We ran PBEsol ΔSCF on r2SCAN+rVV10 geometries on an F atom (in F5W; bonded to W; accepting 2 H bonds from O; one of 4 alike) of the adsorbed product of the step O-H* + WF6 → O-WF5* + HF on amorphous Al2O3 with 7.2 OH per nm² (coverage 0.90 per nm²) (remark: its lab check passed, but had no case like this; one small patch, and a learned potential made the glass; the surface is metastable, as it has a lower form; the product may have lower forms) and found that its F 1s core-level binding energy (CLBE, from the surface's pre-adsorption vacuum level, aligned to one measured peak) is 690.92 eV.
We ran HSE06 ΔSCF on r2SCAN+rVV10 geometries on an F atom (in ClF2; bonded to Cl, and to Zn of the surface) of reacted ClF3 (split into ClF2 (on O and Zn) and F (on Zn)) on clean wz-ZnO(10-10) surface (coverage 0.75 per nm²) (remark: its lab check passed, but had no case like this; other products may be lower; less sure, as electrons probably drifted into a level that the hole pulls down) and found that its F 1s core-level binding energy (CLBE, from the surface's pre-adsorption vacuum level, aligned to one measured peak) is 689.82 eV.
We ran PBEsol ΔSCF on r2SCAN+rVV10 geometries on an F atom (bonded to S, and to Ni of the surface) of intact adsorbed SF4 on pristine NiSi(010) in the Pnma setting with b as the smallest lattice parameter (coverage 0.89 per nm²) (remark: its lab check passed, but had no case like this; the thin slab distorts; the surface is metastable, as it has a lower form; at best metastable, as a reacted form is lower) and found that its F 1s binding energy (referenced to the Fermi level, calibrated to one measured line) is 683.96 eV.
When an added F atom (bonded to 1 Zn at 2.02 Å and 1 In at 2.12 Å with an angle of 100°; 6.0 Å into the amorphous InGaZnO4 from the interface) at an O vacancy with added F (charge +1; 6.0 Å into the amorphous InGaZnO4 from the interface) in a stack of amorphous Al2O3 on amorphous InGaZnO4 is calculated with PBEsol ΔSCF on HSE06 geometries (remark: atoms' shifts narrowly missed their lab check; one small model of the interface; includes a wider rearrangement of the stack), the F 1s core-electron binding energy (CEBE) relative to E<sub>v</sub> of amorphous InGaZnO<sub>4</sub>, after one-point calibration to experiment is 683.45 eV.